NaBaSr3Ta3O12 in R-3m / PBEsol (remark: doubtful: the cell and its end members may not have kept one structure) / ΔE<sub>mix</sub> vs. Im-3m NaBa<sub>4</sub>Ta<sub>3</sub>O<sub>12</sub> and Im-3m NaSr<sub>4</sub>Ta<sub>3</sub>O<sub>12</sub>: 1.036 meV/atom
NaBa<sub>3</sub>SrTa<sub>3</sub>O<sub>12</sub> in R-3m, #166 / MACE-MPA-0 (machine-learned potential) (remark: doubtful: the cell and its end members may not have kept one structure) / ΔE<sub>mix</sub> vs. Im-3m NaBa<sub>4</sub>Ta<sub>3</sub>O<sub>12</sub> and Im-3m NaSr<sub>4</sub>Ta<sub>3</sub>O<sub>12</sub>: 1.760 meV/atom